Calculations on γ-TaNO ([001] axis strained uniaxially by -4.5%) with WC yield an energy relative to the unstrained cell of 23.10 meV/atom and a uniaxial stress, positive in tension of -11.57 GPa.
Calculations on B4N3P (Cm, No. 8) ((001) in-plane biaxial strain of -1%) with DFT (r2SCAN) yield an energy relative to the unstrained cell of 3.556 meV/atom and a mean in-plane stress, positive in tension of -7.442 GPa.
With MACE-MPA-0 (machine-learned potential), we obtain for Ba2LaZrO6 (C2/m, No. 12) ([010] axis strained uniaxially by -2.4%) an energy relative to the unstrained cell of 3.168 meV/atom and a uniaxial stress, positive in tension of -2.412 GPa.
With Stillinger-Weber (force field), we obtain for hexagonal zinc sulphide ([11-20] axis strained uniaxially by -1.2%) an energy relative to the unstrained cell of 0.631 meV/atom and a uniaxial stress, positive in tension of -0.859 GPa.
With r2SCAN+rVV10, we obtain for Mn2CoAl (F-43m, No. 216) ((110) in-plane biaxial strain of -1.5%) an energy relative to the unstrained cell of 6.272 meV/atom and a mean in-plane stress, positive in tension of -5.402 GPa.
Calculations on Ge5SSe3Te (R3m) (+1% biaxial strain in the (0001) plane) with DFT (PBEsol) yield an energy relative to the unstrained cell of 1.514 meV/atom and a mean in-plane stress, positive in tension of 1.090 GPa.
With DFT (PBEsol), we obtain for InScAl3N5 (R3m, No. 160) ([0001] axis strained uniaxially by +2.4%) an energy relative to the unstrained cell of 6.820 meV/atom and a uniaxial stress, positive in tension of 7.518 GPa.
With GFN1-xTB (tight binding), we obtain for lead diselenide (I4/mcm, No. 140) ([100] axis strained uniaxially by -0.75%) an energy relative to the unstrained cell of 0.366 meV/atom and a uniaxial stress, positive in tension of -0.651 GPa.
Calculations on Na2MgZrSe4 (P2/m, No. 10) ((010) in-plane biaxial strain of +1%) with DFT (r2SCAN) yield an energy relative to the unstrained cell of 1.302 meV/atom and a mean in-plane stress, positive in tension of 0.890 GPa.
With DFT (PBEsol), we obtain for zinc-blende cadmium sulphide (F-43m, No. 216) ([111] axis strained uniaxially by +2.4%) an energy relative to the unstrained cell of 3.103 meV/atom and a uniaxial stress, positive in tension of 1.713 GPa.
With DFT (r2SCAN), we obtain for SnGeSi4 (I-4m2, No. 119) (-2.25% (001) biaxial strain, out-of-plane dimension fixed) an energy relative to the unstrained cell of 14.47 meV/atom and a mean in-plane stress, positive in tension of -4.699 GPa.
Calculations on zirconium(IV) nitride (R-3m, No. 166) (+1.6% (0001) biaxial strain, out-of-plane dimension fixed) with PET-OMAD-S (machine-learned potential) yield an energy relative to the unstrained cell of 10.90 meV/atom and a mean in-plane stress, positive in tension of 8.450 GPa.
With DFT (r2SCAN), we obtain for SiGe3O8 (P-4, No. 81) ((001) in-plane biaxial strain of +2.4%) an energy relative to the unstrained cell of 2.136 meV/atom and a mean in-plane stress, positive in tension of 0.919 GPa.
With TM, we obtain for NiCuSn4 (P4/mmm, No. 123) ([110]–[001] shear strain: +3.6%) (remark: doubtful) an energy relative to the unstrained cell of 2.124 meV/atom.
Calculations on tungsten dinitride (P-6m2, No. 187) ((10-10) in-plane biaxial strain of +2.4%) with PET-OMAD-S (machine-learned potential) yield an energy relative to the unstrained cell of 25.83 meV/atom and a mean in-plane stress, positive in tension of 17.71 GPa.
With PET-OMAD-S (machine-learned potential), we obtain for RbCdClBr2 (P21/m) (+0.75% biaxial strain in the (001) plane) an energy relative to the unstrained cell of 0.215 meV/atom and a mean in-plane stress, positive in tension of 0.144 GPa.